DFT results

MgGeN2 in P3m1
functional: WC
volume: 12.0 Å³ per atom

YScGa2O6 in P-3m1
functional: r2SCAN
volume: 11.7 Å³ per atom